First-principles data

We ran SevenNet-l3i5 (machine-learned potential) on InGa2SbN4 in P-42m and found that its formation energy is 0.0 eV per atom.